Computed values

formula & space group & method & net moment [μB/atom] \\
\hline
rhombohedral Mn$_{3}$Sn$_{2}$V(PO$_{4}$)$_{6}$ & R3, #146 & r2SCAN+U & 0.39 \\
KLi2SiF8 & P-1 & r2SCAN & 0.08 \\